First-principles data

1. YTlGeBr6 (P312): r2SCAN lattice constant a 7.260 Å, lattice constant c 7.136 Å, density 4.309 g/cm³, mean distance to the nearest neighbour 2.862 Å
2. GaAl3N3As (P3m1), -2.4% biaxial strain in the (0001) plane: N12 theoretical band gap 0.0 eV
3. K3NaSe4O10 (Pm), lattice fixed to that of K3NaS4O10: DSH theoretical smallest direct gap 4.855 eV
4. AlGaNAs (Pmc21): r2SCAN theoretical band gap 0.3 eV
5. HfMnAu4 (P4/mmm): rSCAN net moment 0.7 μB/atom
6. Zn5S2SeTe2 (Cm), -2% biaxial strain parallel to (001): GW (G0W0@r2SCAN) theoretical smallest direct gap 2.237 eV
7. Zr4Ag3In (P4/mmm): SevenNet-0 (machine-learned potential) volume 21 Å³/atom
8. Hf2PdIr (Fm-3m): HSE06 (remark: doubtful) mean Fermi velocity 5.249 10⁵ m/s
9. ZrIn2Al (I4/mmm): HSE06 (remark: without LO-TO splitting) top optical phonon 279 cm-1
10. Li3PSe3S (Cm): PBEsol (remark: without LO-TO splitting) top optical phonon 508 cm-1
11. BaPb3Se4 (Cmmm): HSE06 (remark: without LO-TO splitting) top optical phonon 153 cm-1
12. LuMn2O6 (P-31m): BLYP (remark: doubtful: it includes the strain energy of another functional's geometry) energy of formation -2.3 eV/atom
13. PdPbF6 (R-3), -2% biaxial strain parallel to (0001): HSE06 (remark: doubtful: it relaxed to a cell whose proportions differ from the given one's by over 8%) theoretical smallest direct gap 3.729 eV, energy relative to the unstrained cell 0.295 meV/atom, mean in-plane stress, positive in tension -0.123 GPa
14. YNbSe4 (C2/c), -2% biaxial strain in the (010) plane: r2SCAN lattice constant a 7.997 Å, lattice constant b 14.42 Å, lattice constant c 6.313 Å, density 5.649 g/cm³, mean distance to the nearest neighbour 2.558 Å, shortest distance from Nb to its first shell of neighbours 2.439 Å
15. Mg2Ga (P-62m), lattice fixed to that of Mg2Si: PBEsol (remark: doubtful) density of states within about 0.2 eV of the Fermi level 0.494 states/eV per atom
16. RuPt2AuAl2 (P-4m2): LDA (remark: doubtful: it includes the strain energy of another functional's geometry) energy of formation -0.2 eV/atom
17. AgBiOTe (P4/nmm): HSE06 energy of formation -0.6 eV/atom
18. AlB2-type HfB2 (P6/mmm): PET-MAD-S 1.6 (machine-learned potential) lowest optical phonon at the zone centre (negative if imaginary) 424.3 cm⁻¹
19. YSc2In2N5 (Cm), +4.5% biaxial strain parallel to (001): DD-PBE0 theoretical smallest direct gap 2.166 eV
20. AlSnGe2C3N (Pm): RPA@r2SCAN energy of mixing from AlSn3C3N and AlGe3C3N in the Pm structure 48.35 meV/atom
21. TiSn (P63/mmc): PET-OMAD-S (machine-learned potential) energy of formation -0.2 eV/atom
22. Ta4Cu3 (P6/mmm): PET-MAD-S 1.6 (machine-learned potential) volume 15 Å³/atom
23. PbSn2ZnS4 (Cm): PBEsol (remark: doubtful) static permittivity 34
24. Mg2Zn3SSe4 (R3m): r2SCAN+D3(BJ) theoretical smallest direct gap 2.229 eV
25. Mg4ZnO5 (R-3m): PBEsol lowest optical phonon at the zone centre (negative if imaginary) 112.8 cm⁻¹, mean electronic relative permittivity 3.490, mean lattice thermal conductivity at 300 K 13.40 W/(m K), lattice thermal conductivity across the c axis at 300 K 16.41 W/(m K), lattice thermal conductivity along the c axis at 300 K 7.360 W/(m K), mean lattice thermal conductivity at 300 K with a single isotope of each element 14.06 W/(m K)
26. MnTe2 (manganese ditelluride) (P63/mmc): rVV10 (remark: not the ground state) energy of formation -0.1 eV/atom; vs measured: MnTe2 (Pa-3): formation enthalpy -125.6 kJ/mol
27. O3-LiMoO2: LDA volume 9 Å³/atom
28. Hg3Zn2S5 (R3m): PBEsol lowest optical phonon at the zone centre (negative if imaginary) 20.82 cm⁻¹, lattice thermal conductivity across the c axis at 300 K 1.367 W/(m K)
29. In2AlP2As (P3m1), -1.5% biaxial strain in the (0001) plane: r2SCAN (remark: without LO-TO splitting) top optical phonon 433 cm-1
30. LaHgHfAs3 (P21/m): r2SCAN lattice constant a 7.848 Å, lattice constant b 3.972 Å, lattice constant c 9.329 Å, density 8.735 g/cm³, mean distance to the nearest neighbour 2.734 Å, β of the conventional cell 103.8 °
31. Mg2NiGa3 (Pmm2): HSE12+SOC volume 17 Å³/atom
32. Ca3Ag2Zn2P4 (P-3m1): HISS (remark: doubtful) theoretical band gap 0.4 eV